| compound | system | functional | result |
|---|---|---|---|
| Si0.5Ge0.5(100)-(2×1), with one H on each dimer atom, then modified (H replaced by Cl: 1.6 per nm²) | recoil ejection of Cl from the surface, kick along the outward normal to the Cl atom, which has 1 Cl-Si bond to the surface and is outermost, 1.22 nm² cell at 0 K, one trajectory after a recoil of 4.993 eV | r2SCAN molecular dynamics | local moment μ_Cl (within atomic spheres, t = 10.19 fs) 0.00 Bohr magnetons; local moment μ_Cl (within atomic spheres, t = 22.5 fs) 0.00 Bohr magnetons; local moment μ_Cl (within atomic spheres, t = 35.7 fs) 0.00 Bohr magnetons; local moment μ_Cl (within atomic spheres, t = 53.3 fs) 0.30 Bohr magnetons; local moment μ_Cl (within atomic spheres, t = 77.5 fs) 0.43 Bohr magnetons |
| rearranged form of bare β-Ga2O3(010), then modified (O replaced by 2 Cl: 0.7 per nm²) | recoil ejection of Cl from the surface, kick along the outward normal to the Cl atom, which has 2 Cl-Ga bonds to the surface and is outermost, 1.37 nm² cell at 0 K, one trajectory after a recoil of 5.854 eV | r2SCAN molecular dynamics | local moment μ_Cl (within atomic spheres, t = 9.45 fs) 0.00 Bohr magnetons; local moment μ_Cl (within atomic spheres, t = 20.18 fs) 0.00 Bohr magnetons; local moment μ_Cl (within atomic spheres, t = 32.43 fs) 0.00 Bohr magnetons; local moment μ_Cl (within atomic spheres, t = 44.01 fs) 0.00 Bohr magnetons; local moment μ_Cl (within atomic spheres, t = 59.67 fs) 0.00 Bohr magnetons; local moment μ_Cl (within atomic spheres, t = 77.21 fs) 0.00 Bohr magnetons |